First-principles data

Formula, Symmetry, Case, Theory, Remark, Result, measured
YInO3, Pnma, -, DFT (r2SCAN), -, length of lattice vector a 5.808 angstrom; lattice parameter b 8.119 angstrom; c 5.484 angstrom; density ρ 6.466 g/cm^3; average nearest-neighbor distance 2.166 angstrom, -
Cd3In2GaP3Se3, Cm, -0.8% biaxial strain in the (010) plane, hybrid DFT (HSE06), -, length of lattice vector a 7.150 angstrom; lattice parameter b 12.57 angstrom; c 7.308 angstrom; density ρ 5.170 g/cm^3; average nearest-neighbor distance 2.499 angstrom; shortest bond length from P to its first coordination sphere 2.387 angstrom, -
Cd3K6O, C2/m, -, DFT-PBEsol, doubtful, length of lattice vector a 13.53 angstrom; lattice parameter β (conventional cell) 93.89 deg, -
lanthanum(III) oxide, R-3c, -, hybrid DFT (HSE06), -, length of lattice vector a 6.217 angstrom; c 15.71 angstrom; density ρ 6.172 g/cm^3; average nearest-neighbor distance 2.392 angstrom, La2O3 (P-3m1): density = 6.51 g/cm³ (theoretical full density)
Hf3SiO8, Immm, -, DFT (r2SCAN), -, length of lattice vector a 6.195 angstrom; lattice parameter b 6.582 angstrom; c 6.652 angstrom; density ρ 8.469 g/cm^3; average nearest-neighbor distance 1.911 angstrom, -
Cu3Ni, Pmmm, -, DFT (r2SCAN), -, length of lattice vector a 2.515 angstrom; lattice parameter b 3.516 angstrom; c 5.035 angstrom; density ρ 9.301 g/cm^3; average nearest-neighbor distance 2.491 angstrom, -
RuRhPtAl3, Amm2, -1.5% biaxial strain in the (001) plane, DFT (r2SCAN), -, length of lattice vector a 3.038 angstrom; lattice parameter b 4.115 angstrom; c 12.71 angstrom; density ρ 10.03 g/cm^3; average nearest-neighbor distance 2.559 angstrom; shortest bond length from Rh to its first coordination sphere 2.561 angstrom, -
TiNbRu6, P4/mmm, -, DFT (r2SCAN), -, length of lattice vector a 3.853 angstrom; c 7.681 angstrom; density ρ 10.88 g/cm^3; average nearest-neighbor distance 2.707 angstrom, -
C15 Ni2Sc, -, -, DFT (r2SCAN), -, length of lattice vector a 6.848 angstrom; density ρ 6.715 g/cm^3; average nearest-neighbor distance 2.560 angstrom, a = 6.926 Å (C15 Cu2Mg type)
AlSr2O3H, I4mm, under 12 GPa, DFT (r2SCAN), -, length of lattice vector a 3.661 angstrom; c 12.30 angstrom; density ρ 5.061 g/cm^3; average nearest-neighbor distance 2.057 angstrom; shortest bond length from H to its first coordination sphere 2.184 angstrom; longest H–neighbour distance in the first coordination sphere 2.676 angstrom, -
PdPtHf4, P4/mmm, -, DFT (r2SCAN), -, length of lattice vector a 3.285 angstrom; c 10.71 angstrom; density ρ 14.58 g/cm^3; average nearest-neighbor distance 2.872 angstrom, -
rhombohedral graphite (carbon), R-3m, -, r2SCAN+rVV10, -, length of lattice vector a 2.455 angstrom; c 10.03 angstrom; density ρ 2.286 g/cm^3; average nearest-neighbor distance 1.418 angstrom; shortest bond length from C to its first coordination sphere 1.418 angstrom; longest C–neighbour distance in the first coordination sphere 1.418 angstrom, "a = 2.456, c = 10.044 Å (rhombohedral graphite); C (hexagonal, P63/mmc): density = 2.27 g/cm³ (293 K)"